DFT results

| crystal | space group | system | functional | remark | conduction-band effective mass [m_e] |
|---|---|---|---|---|---|
| ordered Hf$_{0.25}$Zr$_{0.75}$O$_{2}$ | Pmm2 | -2.4% uniaxial deformation along [010] | RPBE | - | 0.85 |
| ordered Sn$_{0.25}$Si$_{0.25}$Ge$_{0.5}$ | I$\bar{4}$2d | (001)-plane biaxial strain: -1.5% | DFT (PBE) | - | 0.12 |
| AlTlMg$_{2}$Cl$_{8}$ | Cmmm | pressurized to 1.5 GPa | PBE+D3 | - | 0.57 |
| TiZr$_{2}$GeO$_{8}$ | Cm | under biaxial strain of -3.6% in the (010) plane, other dimensions fixed | DFT-LDA | doubtful | 3.95 |
| ordered Hf$_{0.25}$Zr$_{0.25}$Ti$_{0.5}$O$_{2}$ | Pmm2 | +3% [001]/[010] shear strain | r²SCAN+D3(BJ)-ATM | - | 0.80 |
| SiGe | I-4m2 | - | DFT (PBEsol) | - | 0.26 |
| ordered Sn$_{0.1}$Si$_{0.9}$ | I$\bar{4}$ | - | DFT (PBE) | doubtful | 0.27 |
| Si2GeO6 | C222 | - | r2SCAN meta-GGA | - | 0.53 |